First-principles data

baddeleyite-type hafnium dioxide, interstitial C atom, net spin 1 μB at charge -1 and 0 μB at charge -2, in a metastable form at charge -1; DD-r2SCAN (remark: one charge is never the lowest (negative U); the host also self-traps holes; such values missed their lab check); vertical photoluminescence energy for hole capture at charge -2: 2.73 eV; vertical valence-band-to-defect transition energy, initial charge -1: 5.11 eV
low quartz (silicon dioxide), O monovacancy next to B substituting for Si, net spin 0 μB at charge +1 and 1 μB at charge 0, in a metastable form at charge +1; DD-r2SCAN (remark: such values missed their lab check); Eem for electron capture at q = +1 (vertical, if radiative): 2.24 eV; optical ionization energy (vertical) for electron detrapping from charge 0: 7.66 eV; vertical photoluminescence energy for hole capture at charge 0: 2.92 eV; vertical valence-band-to-defect transition energy, initial charge +1: 8.34 eV